Simulation summary

## an O vacancy with added 2 H near the interface of amorphous Al2O3 on amorphous In3GaZn2O8, 2.6 Å into the amorphous In3GaZn2O8 from interface 1
HISS results
remark: one site in one model; the glass itself may hold the carrier; the passivant doesn't stay bonded at the defect; the defect moves or rebonds away from this site; includes a wider rearrangement of the stack; an unsure charge correction; the same calculation in HSE06 missed its lab check
defect level (+4/+2) above E_V of a-In3GaZn2O8: 2.71 eV

## an O vacancy with 2 La in place of 2 Hf beside it near the interface of amorphous HfO2 on amorphous In3GaZn2O8, 0.1 Å into the amorphous HfO2 from interface 1
TASK results
remark: one site in one model; one charge is only metastable; the same calculation in HSE06 missed its lab check
defect level (+1/0) above E_V of a-In3GaZn2O8: -0.17 eV